Computed values

1. monoclinic Ta$_{3}$KTe$_{6}$ in C2/m, No. 12: optB86b-vdW ΔH$_{f}$ -0.46 eV per atom
2. orthorhombic TiBH in Cmcm, No. 63: r²SCAN theoretical density 4.19 g cm⁻³, decomposition energy (negative if stable) 87 meV/atom, cohesive energy 5.15 eV per atom, density of states at the Fermi energy 0.19 per eV per atom
3. cubic Ag$_{2}$Ca in Fd$\bar{3}$m, No. 227: r²SCAN net magnetic moment μ 0.00 μB/atom
4. hexagonal SnNaSb in P6$_{3}$mc, No. 186, temperature: 300: PET-OMAD, anharmonic (SCPH) (on a structure that the potential relaxed and DFT didn't) minimum static SCPH frequency in the supercell at room temperature with a machine-learning interatomic potential 18 cm^-1, static-limit frequency of the lowest-lying mode that doubles the unit cell, from SCPH at room temperature with a machine-learned force field 18 cm^-1, degree of anharmonicity σ at room temperature from SCPH with a machine-learning potential 0.27, MLIP-based SCPH lattice vibrational free energy at room temperature -63.7 meV/atom, lowest temperature of dynamical stability from SCPH with an MLIP 0.0 K
5. monoclinic PtY$_{5}$Te$_{4}$ in C2/m, No. 12: r²SCAN+rVV10 ΔH$_{f}$ -1.55 eV per atom
6. monoclinic LiSi$_{2}$P$_{5}$ in P2$_{1}$/m, No. 11: r²SCAN+rVV10 ΔH$_{f}$ -0.26 eV per atom
7. rhombohedral PtSbSe in R3, No. 146: r²SCAN with spin-orbit coupling r2SCAN mean spin splitting at E$_{F}$ 55 meV
8. tetragonal GaZn$_{2}$CuTe$_{4}$ in I$\bar{4}$2m, No. 121: HSE06 ΔH$_{f}$ -0.52 eV per atom